DFT results

## ordered Cd0.5Zn0.5Sn2O5 (Amm2), +2% biaxial strain in (010), no Poisson relaxation
PBEsol results
energy relative to the unstrained cell: 10.21 meV/atom
mean in-plane stress, positive in tension: 6.287 GPa

## ordered GaP0.4As0.6 (I-4m2), (001) biaxial strain, ε = -0.8%
MACE-MPA-0 (machine-learned potential) results
energy relative to the unstrained cell: 1.002 meV/atom
mean in-plane stress, positive in tension: -0.896 GPa

## ordered ZnSnP1.5As0.5 (C2), (010) biaxial strain, ε = +2%
PBE results
energy relative to the unstrained cell: 5.778 meV/atom
mean in-plane stress, positive in tension: 1.813 GPa

## ZrZn4Sb2As2 (P4/mmm), (001) biaxial strain, ε = +1.5%
PET-OMAD-S (machine-learned potential) results
energy relative to the unstrained cell: 2.907 meV/atom
mean in-plane stress, positive in tension: 1.398 GPa

## Ta2NbMoC4 (C2/m), -1.5% biaxial strain in the (100) plane
MACE-MPA-0 (machine-learned potential) results
energy relative to the unstrained cell: 9.530 meV/atom
mean in-plane stress, positive in tension: -9.280 GPa

## ordered Mg0.25Zn0.75O (P3m1), (10-10) biaxial strain, ε = -1.5%
rigid-ion Morse (force field) results
energy relative to the unstrained cell: 2.330 meV/atom
mean in-plane stress, positive in tension: -2.086 GPa

## VCu3Se2S2 (Cmm2), +2.4% biaxial strain in (010), no Poisson relaxation
PET-OMAD-S+D3(BJ) (machine-learned potential) results
energy relative to the unstrained cell: 7.473 meV/atom
mean in-plane stress, positive in tension: 2.537 GPa

## Cu3In2AlO6 (C2/m), +2% biaxial strain in the (001) plane
SevenNet-0 (machine-learned potential) results
energy relative to the unstrained cell: 6.999 meV/atom
mean in-plane stress, positive in tension: 4.386 GPa

## Co2Fe5 (Fmmm), (001) biaxial strain, ε = +2.4%
EAM (force field) results
energy relative to the unstrained cell: 13.13 meV/atom
mean in-plane stress, positive in tension: 7.201 GPa

## rutile titanium(IV) oxide, (001) biaxial strain, ε = -1%
Buckingham (force field) results
energy relative to the unstrained cell: 2.935 meV/atom
mean in-plane stress, positive in tension: -4.711 GPa

## Ni2PdFe2Mn (Cm), (001) biaxial strain, ε = -1.2%
SevenNet-l3i5 (machine-learned potential) results
energy relative to the unstrained cell: 2.345 meV/atom
mean in-plane stress, positive in tension: -2.526 GPa

## BaPbTi2O6 (Pmm2), +3% biaxial strain in the (100) plane
r2SCAN results
remark: doubtful: it relaxed to a cell whose proportions differ from the given one's by over 8%
energy relative to the unstrained cell: 11.24 meV/atom
mean in-plane stress, positive in tension: 4.467 GPa

## Ni4GeSi3 (Amm2), -0.75% biaxial strain in the (001) plane
GFN1-xTB (tight binding) results
energy relative to the unstrained cell: 0.393 meV/atom
mean in-plane stress, positive in tension: -0.846 GPa

## MgP2SnS6, atomically thin sheet, -1.6% in-plane biaxial strain
PET-MAD-S 1.6 (machine-learned potential) results
energy relative to the unstrained cell: 3.934 meV/atom
mean in-plane stress, positive in tension: -1.140 N/m

## ordered Ba0.5Sr0.5Zr0.5Ti0.5O3 (F-43m), (001) biaxial strain, ε = +1%
rigid-ion Morse (force field) results
energy relative to the unstrained cell: 2.358 meV/atom
mean in-plane stress, positive in tension: 2.751 GPa

## 2H-SnS2 (P-3m1), -0.8% biaxial strain in the (0001) plane
LDA results
energy relative to the unstrained cell: 1.366 meV/atom
mean in-plane stress, positive in tension: -1.268 GPa